{"formula": "tetragonal Sr2Rh4Sn3Sb", "sg": "#115", "xc": "r²SCAN", "elastic stiffness C11 [GPa]": 143, "elastic stiffness C12 [GPa]": 68.7, "elastic stiffness C13 [GPa]": 86.3, "elastic stiffness C33 [GPa]": 133, "elastic stiffness C44 [GPa]": 33.7, "elastic stiffness C66 [GPa]": 31.0}